DFT results

HSE predicts that a 2D slab of MoS2 (uniaxial strain of +1.6% in the sheet plane, transverse to the shortest primitive vector, no Poisson relaxation) has a theoretical band gap of 2.01 eV.
GGA-PBE gives antifluorite Ca2Ge ((001)-plane biaxial strain: +4.5%) an energy relative to the unstrained cell of 31.55 meV/atom and a mean in-plane stress, positive in tension of 3.436 GPa.